Simulation summary

Q: What does r2SCAN give for Cr on Ir's site next to a vacancy of Ir in fcc Ir in Fm-3m (in the lowest form on its migration path) (remark: a rival form or path lies close; the same calculation in PBEsol missed its lab check)?
A: The relaxation volume is -6.9 Å^3.

Task: estimate the RPBE result for a Sb<sub>Si</sub> center in nickel disilicide in Fm-3m (remark: not checked against measurements).
Answer: relaxation volume 14.8 Å^3, strain derivative of the formation energy under tensile biaxial strain in the (001) plane -74 meV/% and strain derivative of the defect formation energy under uniaxial tension along [100] -22 meV/%

Q: What does r2SCAN give for a Se<sub>Rh</sub> center in rhodium in Fm-3m?
A: The relaxation volume V<sub>rel</sub> calculated with a supercell of 216 lattice sites is 2.8 Å^3, the minimum interatomic distance between the defect atom and Rh is 2.71 angstrom and the Bader charge of the Se defect atom is -0.11 e.

Task: estimate the HSE06 result for a Si<sub>i</sub> center in wurtzite zinc oxide in P6<sub>3</sub>mc (in the most stable geometry along its diffusion pathway) (remark: a rival form or path lies close; not checked against measurements).
Answer: relaxation volume ΔV<sub>rel</sub> of the +4 charge state, Fermi energy at the valence band edge 20.0 Å^3 and relaxation volume for q = +4, E<sub>F</sub> at the CBM 30.3 Å^3